Computed values

compound & symmetry & system & experiment & theory & remark & result \\
\hline
carbon (C) & #69 & atomically thin sheet, 2 layers & - & r2SCAN+rVV10 & - & average nearest-neighbor distance ⟨d$_{NN}$⟩ 1.419 angstrom; out-of-plane distance between the outermost atoms 3.381 angstrom; mean interlayer spacing ⟨d⟩ 3.381 angstrom \\
B2 caesium chloride(110) surface & - & 5.8 Å film & CsCl (Pm-3m): ionisation energy = 7.71 eV (photoelectric threshold) & DFT-PBEsol & - & ionization energy 5.5 eV \\
L12 AlFe$_3$(111) surface & - & 4.2 Å film & - & r2SCAN+rVV10 & doubtful: it includes the strain energy of another functional's geometry & specific surface energy 2.4 J/m² \\
B4 magnesium selenide(11-20) surface & - & 8.4 Å film & - & DFT-r2SCAN & - & electron affinity (EA) 3.1 eV \\
ScAlN2 & R-3m & - & - & DFT-HSE06 & - & computed E$_g$ 1.9 eV \\
ScInAlGaO$_6$ & #146 & - & - & DFT-PBEsol & - & shear modulus (VRH average) 89.72 GPa; isotropic Young's modulus in the Voigt–Reuss–Hill (VRH) scheme 233.9 GPa; single-crystal elastic constant C11 345.2 GPa; single-crystal elastic constant C12 160.7 GPa; single-crystal elastic constant C13 121.3 GPa; single-crystal elastic constant C33 302.6 GPa \\
Hf$_4$CN$_3$ & #12 & zirconium atom occupying a hafnium lattice site (next to 1 C and 5 N), 6.25% Zr & - & DFT-PBEsol & - & density of states within about 0.4 eV of the Fermi energy 0.262 states/eV per atom \\
CoCu$_2$(110) surface & #12 & 4.7 Å film & - & DFT-r2SCAN & - & density of states within about 0.2 eV of the Fermi energy 0.510 states/eV per atom; spin polarization around the Fermi energy -35.44 %; maximum local spin moment 2.055 μ_B \\
SrSnMoO$_6$(11-20) surface & #149 & 8.0 Å film & - & DFT-PBEsol & - & specific surface energy 0.9 J/m² \\
titania(B) & #12 & (100) surface plane, 5.9 Å film & TiO2 (phase not stated): electron affinity = 3.9 eV & DFT-PBE & - & electron affinity (EA) 4.6 eV \\
ordered W$_{0.5}$Mo$_{0.5}$N & #25 & - & - & RPBE & - & formation energy 0.0 eV/atom \\
B2 AgCd(110) surface & - & 7.0 Å film & - & SevenNet-0 (machine-learned potential) & - & specific surface energy 0.6 J/m² \\
ilmenite-type potassium metaantimonate(10-11) surface & - & 13.6 Å film & - & DFT-PBEsol & - & electron affinity (EA) 2.3 eV \\
alpha-cristobalite-like carbon dioxide(001) surface & - & 9.9 Å film & - & DFT-PBE & - & specific surface energy -0.7 J/m² \\
Ga$_3$V$_3$N$_8$ & #174 & - & - & DFT-PBE & doubtful & density of states within about 0.4 eV of the Fermi energy 0.145 states/eV per atom \\
cotunnite-type barium dihydride(001) surface & - & 3.9 Å film & - & DFT-PBE & doubtful: it includes the strain energy of another functional's geometry & specific surface energy 0.4 J/m² \\